DFT results

## Mg$_3$W$_4$Se$_4$S$_4$Cl$_6$ (P3), missing sulfur atom (VS)
the study of a defect in HSE06 (with r2SCAN+rVV10's lattice and size correction) results
acceptor transition level of the defect above the valence band maximum (HSE06): 1.68 eV
HSE06 ionization energy of the deepest defect level, measured from the nearer band edge: 0.60 eV